Simulation summary

Ge2Si(100) surface (Pmn21), 4.0 Å layer with hydrogen surface passivation | TPSS | ionisation energy 5.06 eV
HgZnSSe(11-20) surface (P3m1), thickness t = 10.1 Å | DFT (PBEsol) | ionisation energy 5.64 eV